Simulation summary

When the MoO(HCl)NCl₃ adsorbate on the mixed molybdenum/nitrogen termination of beta-Mo₂N(001) is calculated with rev-vdW-DF2 (remark: this method missed its lab check; some starts fell apart, so it may be short-lived), the formation energy E_f with respect to solid molybdenum and gaseous HCl, NH₃, H₂O and H₂ is -5.49 eV.